Calculated properties

a-InGaZnO4 at a low density of 5.53 g/cm³, O atom (bonded to 1 In, 1 Ga and 1 Zn; 3.18 Å from the defect) at an O vacancy holding two H (charge 0; as two H on metals; the missing O was bonded to 3 In and 1 Ga; nearest metals Ga at 1.9 Å, In at 2.3 Å, In at 2.4 Å, In at 2.8 Å and In at 3.6 Å)
functional: HSE06 on r²SCAN geometries
remark: such values missed their lab check; a learned potential made the glass; includes a lasting rearrangement of the glass
quadrupole coupling C_Q of ¹⁷O: 4.36 MHz